| compound | space group | functional | result | measured |
|---|---|---|---|---|
| CaMg9O10 | Cmmm | r²SCAN | net magnetic moment μ 0.0 Bohr magnetons per atom | - |
| ScCdCsS3 | R3m, rhombohedral | r²SCAN | calculated density 4.14 g/cm³ | - |
| β-HfB2O5 | - | PBE0 | computed smallest valence-to-conduction band separation at the same k-point 7.20 eV; calculated density 6.87 g/cm³; formation energy with respect to competing phases -27 meV atom⁻¹ | - |
| zincblende AlAs | - | HSE06 | computed smallest valence-to-conduction band separation at the same k-point 2.87 eV | smallest direct gap 3.01 eV (300 K) |